Simulation summary

formula; space group; method; remark; result
Pu2Cl8F; P-1; r2SCAN+rVV10; -; "hole mass (at 22° from the normal to the ab plane) 6.5 m_e; hole mass (at 6° from [1−10]) 10 m_e; hole mass (at 8° from [111]) 19 m_e"
C16H18O2; Fdd2; r2SCAN+rVV10; -; "nearest neighbours (C–H) 1.08 Å; nearest neighbours (C–O) 1.35 Å; nearest neighbours (C–C) 1.39 Å"
tetragonal LaOCl; P4/nmm; DFT-r2SCAN; -; "elastic constant (C11) 141 GPa; elastic constant (C12) 52.1 GPa; elastic constant (C13) 55.2 GPa; elastic constant (C33) 93.2 GPa; elastic constant (C44) 32.9 GPa; elastic constant (C66) 58.1 GPa"
Ba3Mg2In9; Immm; DFT-r2SCAN; -; "mean Bader basin volume (Ba) 28.8 Å³; mean Bader basin volume (Mg) 10.6 Å³; mean Bader basin volume (In) 33.5 Å³"
V2P5O16; P2/c; r2SCAN+U; -; "shear modulus 38.8 GPa; Young's modulus 89.7 GPa; Poisson ratio 0.16; density 2.67 g/cm³; hydrostatic bulk modulus 43.5 GPa; universal anisotropy index 0.50"
RbCuFeBr5; P1; r2SCAN+U+rVV10; -; energy of formation -0.94 eV/atom
Ni3Pd3Pt2; Immm; DFT-r2SCAN; -; "plasma frequency 5.55 eV; rms Fermi velocity 3.58 ×10⁵ m/s; resistivity times mean free path 7.51 ×10⁻¹⁶ Ω m²; lowest plasma frequency 4.97 eV; highest plasma frequency 5.90 eV; resistivity times mean free path along best axis 6.58 ×10⁻¹⁶ Ω m²"
Na2CeBr6; P-31c; r2SCAN+rVV10; -; computed band gap 1.50 eV
LaMg2Cu9; P63/mmc; DFT-r2SCAN; -; "reflectance (450 nm) 57 %; reflectance (550 nm) 60 %; reflectance (633 nm) 72 %; reflectance (650 nm) 74 %"
C12H28O4P2PtS4; P-1; DFT-HSE06; -; computed band gap 3.74 eV
Sr2CrSbO6; C2/m; r2SCAN+U; -; net moment 0.00 μB/atom
Y3Ag2Al7; R-3m; DFT-r2SCAN; metallic, and in good metals electrons carry most of the heat; "electronic thermal conductivity by Wiedemann Franz at 300 K 35 W/(m K); bulk over shear modulus 1.46; longitudinal sound speed 6.05 km/s; transverse sound speed 3.62 km/s; mean sound speed 4.01 km/s; Debye temperature 444 K; minimum lattice thermal conductivity 1.0 W/(m K)"
SrLa2H8; Immm; r2SCAN shifted to the HSE06 gap; -; "computed onset above band gap 0.80 eV; onset of direct absorption at 10 per μm 3.09 eV; direct absorption at 589 nm 0.00 per μm; efficiency of an ideal solar cell 0.5 μm thick by direct absorption 3.7 %"
C18H14N2O5; Cmc21; r2SCAN+rVV10; -; volume 9.2 Å³/atom
KTa(PO4)2; P-3; DFT-r2SCAN; -; "nearest neighbours (P–O) 1.48 Å; nearest neighbours (Ta–O) 1.96 Å; nearest neighbours (K–O) 3.03 Å"
Rb2PbUTe4; P2/m; r2SCAN+rVV10; -; "electron mass (along b) 2.5 m_e; electron mass (along [10−1]) 9.7 m_e"